Simulation summary

| Crystal | Space group | Method | Remark | Result |
|---|---|---|---|---|
| Ti2Ni2Cu2InAl | P-4m2 | r2SCAN | - | field gradient Vzz (Ni) 1.21 ×10²¹ V/m²; field gradient's asymmetry (Ni) 0.58; quadrupole coupling size (Ni) 4.74 MHz; highest NQR line (Ni) 2.50 MHz; field gradient Vzz (Cu) 1.07 ×10²¹ V/m²; field gradient's asymmetry (Cu) 0.56 |
| SrCuIrO5 | C2/c | r²SCAN+U | - | field gradient Vzz (Sr) 9.45 ×10²¹ V/m²; field gradient's asymmetry (Sr) 0.16; quadrupole coupling size (Sr) 69.7 MHz; highest NQR line (Sr) 11.6 MHz; field gradient Vzz (Cu) -16.4 ×10²¹ V/m²; field gradient's asymmetry (Cu) 0.04 |
| Zn9Pd2Ca | I4_1/amd, No. 141 | r2SCAN | - | interband ε2 (0.5 eV) 172; interband ε2 (0.75 eV) 81; interband ε2 (1 eV) 41; interband ε2 (1.25 eV) 28; interband ε2 (1.5 eV) 23; interband ε2 (2 eV) 17 |
| GdPrRb2O4 | P-3m1, No. 164 | HSE06 | 4f levels left out | computed least direct gap 4.91 eV |
| PtNi4Ca2Ge3 | P-4m2, No. 115 | r2SCAN | - | permittivity at 633 nm (ε1) -7.4; permittivity at 633 nm (ε2) 13 |
| Sn2ZnAu2 | P2_1/m, No. 11 | r2SCAN | - | states at Fermi level with spin-orbit coupling 0.34 per eV per atom |
| Ta2Zn2O7 | C2/c, No. 15 | r2SCAN | elastically unstable | density 6.76 g/cm³ |
| Zn5Ir2Rh | I4/mmm, No. 139 | r2SCAN | - | shear modulus 75.2 GPa; Young's modulus 200 GPa; Poisson ratio 0.33; density 12.5 g/cm³; hydrostatic bulk modulus 194 GPa; universal anisotropy index 1.8 |
| Al2PtZr | Cmcm, No. 63 | r2SCAN | - | interband ε2 (0.5 eV) 22; interband ε2 (0.75 eV) 21; interband ε2 (1 eV) 20; interband ε2 (1.25 eV) 28; interband ε2 (1.5 eV) 31; interband ε2 (2 eV) 24 |
| Cr6DyGe6 | Amm2, No. 38 | r2SCAN | - | mean Bader basin volume (Dy) 15.9 Å³; mean Bader basin volume (Cr) 12.1 Å³; mean Bader basin volume (Ge) 19.4 Å³ |
| Sn3NiMn2 | Cmmm, No. 65 | r2SCAN | - | largest spin moment within a sphere 3.40 μB; best other order less best altermagnet -150 meV per magnetic atom |
| BiMnMg14 | Amm2, No. 38 | r2SCAN | - | energy of formation 0.01 eV per atom |
| GaPd2Ba5 | I4/mcm, No. 140 | r2SCAN | - | resistivity times mean free path along worst axis 64.9 ×10⁻¹⁶ Ω m²; spin polarisation of current -2 % |
| Zn6CaSr5 | Cmmm, No. 65 | r2SCAN | - | shear modulus 18.9 GPa; Young's modulus 46.7 GPa; Poisson ratio 0.24; density 4.24 g/cm³; hydrostatic bulk modulus 29.6 GPa; universal anisotropy index 0.16 |
| MnVSi4 | C2/m, No. 12 | r2SCAN | - | states at the Fermi level 0.31 per eV per atom |
| bismuth tantalate | C2/c, No. 15 | r2SCAN | - | electron density of states mass 2.6 m_e; effective density of conduction states at 300 K 1e+20 per cm³; distance to the next conduction band 0.91 eV; hole mass 1.2 m_e; hole density of states mass 3.0 m_e; effective density of valence states at 300 K 1.3e+20 per cm³ |
| PtYbP | P-6m2, No. 187 | r2SCAN | - | mean Bader charge (Yb) 1.61 e; mean Bader charge (Pt) -1.00 e; mean Bader charge (P) -0.61 e |
| SnZn2Mg5 | I4/mcm, No. 140 | r2SCAN | - | unscreened plasma energy of free electrons 5.36 eV; least unscreened plasma energy over polarisations 5.20 eV; lowest plasmon 12.08 eV; plasmonic quality −ε1/ε2 at 633 nm 1.0; sunlight absorbed by an opaque piece 22 %; daylight through a 10 nm film 18 % |
| NiZrSi | Pnma, No. 62 | r2SCAN | - | states at the Fermi level per eV per atom of its element (Zr 4d) 0.22; states at the Fermi level per eV per atom of its element (Ni 3d) 0.18; states at the Fermi level per eV per atom of its element (Si 3p) 0.057 |
| Zr2USr3N6 | C2/m, No. 12 | r2SCAN | - | states at the Fermi level 0.22 per eV per atom |
| Tl4HgPu3O12 | C2/m | r²SCAN+U | - | magnetisation 0.21 T |
| V4FeCoO12 | P1, No. 1 | r²SCAN+U | - | elastic constant (C44) 27.6 GPa; elastic constant (C55) 27.2 GPa; elastic constant (C66) 28.4 GPa; elastic constant (C14) 1.4 GPa; elastic constant (C15) -1.4 GPa; elastic constant (C16) 1.2 GPa |
| ThLiCsTe3 | Cmcm, No. 63 | r²SCAN+rVV10 | - | field gradient Vzz (Cs) 3.10 ×10²¹ V/m²; field gradient's asymmetry (Cs) 0.08; quadrupole coupling size (Cs) 0.257 MHz; highest NQR line (Cs) 0.055 MHz; field gradient Vzz (Li) -0.039 ×10²¹ V/m²; field gradient's asymmetry (Li) 0.73 |
| Pd4Sr3Si4 | Immm, No. 71 | r2SCAN | - | mean Bader basin volume (Sr) 18.3 Å³; mean Bader basin volume (Pd) 23.7 Å³; mean Bader basin volume (Si) 20.2 Å³ |
| CrCePO | P4/nmm, No. 129 | r2SCAN | - | energy of formation -2.09 eV per atom |
| CrPt5P | P4/mmm | r2SCAN | - | sizes of spin moments (with spin-orbit coupling, Cr) 3.32 μB; net spin moment (with spin-orbit coupling) 3.45 μB per formula unit |
| MoWV2 | Fm-3m, No. 225 | r2SCAN | - | states at the Fermi level 0.72 per eV per atom |
| MgZrP2 | R-3m | r2SCAN | - | interband ε2 (3 eV) 5.9; interband ε2 (5 eV) 14 |
| VNi3S4 | P-43m, No. 215 | r2SCAN | - | electrons per atom (filled shells, Ni 3d) 8.7; band centre from the Fermi level (filled shells, Ni 3d) -2.05 eV; electrons per atom (filled shells, V 3d) 4.1; band centre from the Fermi level (filled shells, V 3d) -2.93 eV; electrons per atom (filled shells, S 3p) 4.6; band centre from the Fermi level (filled shells, S 3p) -4.40 eV |
| MoW3V2 | C2/m, No. 12 | r2SCAN | - | electrons per atom (filled shells, V 3d) 3.9; band centre from the Fermi level (filled shells, V 3d) -1.54 eV; electrons per atom (filled shells, W 5d) 5.0; band centre from the Fermi level (filled shells, W 5d) -2.70 eV; electrons per atom (filled shells, Mo 4d) 5.3; band centre from the Fermi level (filled shells, Mo 4d) -2.46 eV |
| Sc4PBr6 | Pbam, No. 55 | r²SCAN+rVV10 | - | mean Bader basin volume (Sc) 11.2 Å³; mean Bader basin volume (P) 27.6 Å³; mean Bader basin volume (Br) 34.3 Å³ |
| Ti2SnN | R3m | r2SCAN | - | resistivity times mean free path along worst axis 31.9 ×10⁻¹⁶ Ω m² |